{"formula": "BeZn3TeS3", "sg": "Cm", "xc": "DFT (PBEsol)", "polycrystalline longitudinal sound velocity [km s⁻¹]": 5.179, "polycrystalline shear wave velocity [km s⁻¹]": 2.830, "Debye characteristic temperature from elastic data [K]": 347.9}